First-principles data

r2SCAN gives CuSbOS (P4/nmm) an EFG tensor eigenvalue Vzz for Cu of -0.77 ×10²¹ V/m², a η of the EFG at Cu of 0.00, a size of the Cu NMR quadrupolar coupling CQ of 4.08 MHz, a highest nuclear quadrupole resonance frequency of copper of 2.04 MHz, an EFG tensor eigenvalue Vzz for Sb of -8.00 ×10²¹ V/m² and a η of the EFG at Sb of 0.00.
r2SCAN predicts that monoclinic N₃Sr₂Ta (#15) has an EFG tensor eigenvalue Vzz for Ta of -13.4 ×10²¹ V/m², a η of the EFG at Ta of 0.71, a size of the Ta NMR quadrupolar coupling CQ of 1031 MHz and a highest nuclear quadrupole resonance frequency of tantalum of 209 MHz.
r2SCAN predicts that LaMg4Zn2 (P42/mnm) has an EFG tensor eigenvalue Vzz for La of 0.95 ×10²¹ V/m², a η of the EFG at La of 0.58, a size of the La NMR quadrupolar coupling CQ of 4.71 MHz, a highest nuclear quadrupole resonance frequency of lanthanum of 0.975 MHz, an EFG tensor eigenvalue Vzz for Mg of 0.38 ×10²¹ V/m² and a η of the EFG at Mg of 0.77.
r²SCAN+rVV10 predicts that tetragonal Cd₂SSe (#115) has an EFG tensor eigenvalue Vzz for Cd of -1.04 ×10²¹ V/m², a η of the EFG at Cd of 0.87, an EFG tensor eigenvalue Vzz for Se of 2.99 ×10²¹ V/m², a η of the EFG at Se of 0.00, an EFG tensor eigenvalue Vzz for S of -1.38 ×10²¹ V/m² and a η of the EFG at S of 0.00.
r2SCAN predicts that monoclinic B₂Ho₂Na₂O₁₀Te (#14) has an EFG tensor eigenvalue Vzz for Na of -1.03 ×10²¹ V/m², a η of the EFG at Na of 0.33, a size of the Na NMR quadrupolar coupling CQ of 2.58 MHz, a highest nuclear quadrupole resonance frequency of sodium of 1.32 MHz, an EFG tensor eigenvalue Vzz for B of 2.68 ×10²¹ V/m² and a η of the EFG at B of 0.42.
r2SCAN predicts that Hf3Mn2Rh (P4/mmm) has an EFG tensor eigenvalue Vzz for Mn of 2.07 ×10²¹ V/m², a η of the EFG at Mn of 0.00, a size of the Mn NMR quadrupolar coupling CQ of 16.5 MHz, a highest nuclear quadrupole resonance frequency of manganese of 4.96 MHz, an EFG tensor eigenvalue Vzz for Rh of -5.38 ×10²¹ V/m² and a η of the EFG at Rh of 0.00.
r2SCAN gives tetragonal Pt₆VZn (#123) an EFG tensor eigenvalue Vzz for V of -2.33 ×10²¹ V/m², a η of the EFG at V of 0.00, a size of the V NMR quadrupolar coupling CQ of 2.93 MHz, a highest nuclear quadrupole resonance frequency of vanadium of 0.629 MHz, an EFG tensor eigenvalue Vzz for Zn of 0.90 ×10²¹ V/m² and a η of the EFG at Zn of 0.00.
r2SCAN gives rhombohedral AlCaCuZn (#160) an EFG tensor eigenvalue Vzz for Al of 3.17 ×10²¹ V/m², a η of the EFG at Al of 0.00, a size of the Al NMR quadrupolar coupling CQ of 11.2 MHz and a highest nuclear quadrupole resonance frequency of aluminum of 3.37 MHz.